First-principles data

Compound	Space group	System	Method	Remark	Result
LaScPd6	P4/mmm	neutral Sc vacancy, 32-atom cell	r2SCAN+SOC	-	density of states within about 0.4 eV of the Fermi level 0.617 states/eV per atom
Ti2Si3	Fmmm	neutral Si vacancy (site 1 of 2), 30-atom cell	DFT (r2SCAN)	-	density of states within about 0.4 eV of the Fermi level 0.477 states/eV per atom
Hf3Zr3Zn2O2	Cm	-	AM05	-	density of states within about 0.4 eV of the Fermi level 0.670 states/eV per atom
B8 aluminum phosphide	-	-	revTPSS	-	density of states within about 0.4 eV of the Fermi level 0.175 states/eV per atom
Ca3Nb3Ir6Al2Zn	F222	-	DFT (LDA)	-	density of states within about 0.4 eV of the Fermi level 0.683 states/eV per atom
YZrAs	P4/nmm	-	HISS	-	density of states within about 0.4 eV of the Fermi level 0.581 states/eV per atom
HfTi3Al2	P-3m1	-	r2SCAN+rVV10	-	density of states within about 0.4 eV of the Fermi level 0.916 states/eV per atom
TiNbW2N4	Pmm2	-	DFT (PBEsol)	-	density of states within about 0.4 eV of the Fermi level 0.319 states/eV per atom
Co5Ag2Cu	P3m1	-	hybrid DFT (HSE06)	-	density of states within about 0.4 eV of the Fermi level 0.278 states/eV per atom; spin polarisation near the Fermi level -22.54 %; largest spin moment on one atom 2.187 μB
AgCu3Al12	Fmmm	Li_Cu (next to 4 Ag and 8 Al), substitution level 1/6	hybrid DFT (HSE06)	-	density of states within about 0.4 eV of the Fermi level 0.254 states/eV per atom
RhAgTe4	P2/m	-	DFT (r2SCAN)	-	density of states within about 0.4 eV of the Fermi level 0.336 states/eV per atom
ZrTi4N2	R-3m	V_Zr^{×}, supercell size: 28 atoms	DFT (r2SCAN)	-	density of states within about 0.4 eV of the Fermi level 0.782 states/eV per atom
NbWMo2	P4/mmm	Mo_Nb^{×}, supercell size: 32 atoms	DFT (r2SCAN)	-	density of states within about 0.4 eV of the Fermi level 0.462 states/eV per atom
Hf4Ta11NbC12	R3m	-	hybrid DFT (HSE06)	-	density of states within about 0.4 eV of the Fermi level 0.323 states/eV per atom
In3GaBi4	P-43m	Zn_Ga, substitution level 1/4	HISS	-	density of states within about 0.4 eV of the Fermi level 0.337 states/eV per atom
CsCu4S3	P4/mmm	neutral Cu vacancy, 32-atom cell	DFT (PBEsol)	-	density of states within about 0.4 eV of the Fermi level 0.544 states/eV per atom
NbVMo8Si6	C2	-	DFT (PBEsol)	-	density of states within about 0.4 eV of the Fermi level 0.628 states/eV per atom
Al (aluminum)	I4/mmm	Ir_Al, 3.12% Ir doping	v2-sregTM	-	density of states within about 0.4 eV of the Fermi level 0.391 states/eV per atom
CrMnRuSb	F-43m	-	rMS-RPBEl	-	density of states within about 0.4 eV of the Fermi level 0.581 states/eV per atom; spin polarisation near the Fermi level 25.81 %; largest spin moment on one atom 3.891 μB
Ta3Sn	Pm-3n	Co substituting for Sn, 25% Co	hybrid DFT (HSE06)	-	density of states within about 0.4 eV of the Fermi level 0.910 states/eV per atom
Pd4AuAl	C2/m	H_i^{×}, supercell size: 36 atoms	hybrid DFT (HSE06)	-	density of states within about 0.4 eV of the Fermi level 0.301 states/eV per atom
IrCu2Al3	P4/mmm	Al_Cu^{×}, supercell size: 24 atoms	rev-vdW-DF2	-	density of states within about 0.4 eV of the Fermi level 0.306 states/eV per atom
HfTaNbC3	P3m1	B_C (site 5 of 6), substitution level 1/24	HSEsol	doubtful: this method may have relaxed the cell to another structure than the given one	density of states within about 0.4 eV of the Fermi level 0.265 states/eV per atom
Mn4InCo7Si4	Fd-3m	far pair	mBEEF	-	density of states within about 0.4 eV of the Fermi level 0.280 states/eV per atom; spin polarisation near the Fermi level 40.15 %; net spin moment of the cell 43.74 μB; largest spin moment on one atom 3.494 μB